First-principles data

At the r2SCAN+rVV10 level, OsAgNa₂Cl₈ in P2/m, no. 10 shows a magnitude of the spin contribution to the osmium magnetic moment in the presence of SOC of 1.29 Bohr magnetons.